## NH<sub>2</sub>/NH-terminated a-Si<sub>3</sub>N<sub>4</sub> (4.3 and 4.3 nm⁻², respectively) versus OH-terminated a-SiO<sub>2</sub> (4.1 nm⁻²), initial uptake of dicarbonyl(cyclopentadienyl)(ethyl)ruthenium with no inhibitor, gas-phase precursor at a pressure of 10 Pa
transition-state theory on optB88-vdW//r2SCAN+rVV10 (no better than guessing on published processes) results
remark: r2SCAN+rVV10 missed its lab check on sticking probabilities; first steps on ideal surfaces, not a film's selectivity; one patch of a glass that a learned potential made; the slab has a lower form; this approach missed its lab check on selectivity; uptake on SiO2 is rough
log10 of the ratio of the uptake rate on Si<sub>3</sub>N<sub>4</sub> to that on SiO<sub>2</sub> at 150 °C: -7.4